First-principles data

Q: What does DFT-PBEsol give for the (11$\bar{2}$0) facet of hexagonal TaInSe$_2$ [P$\bar{6}$m2, hexagonal] (6.8-Å-thick slab)?
A: The density of electronic states g(E) within roughly 0.2 eV on either side of the Fermi level is 0.444 states/eV per atom.